MnNi2 [P-3m1, trigonal] was studied in DFT (LDA), where its formation energy equals 0.01 eV per atom.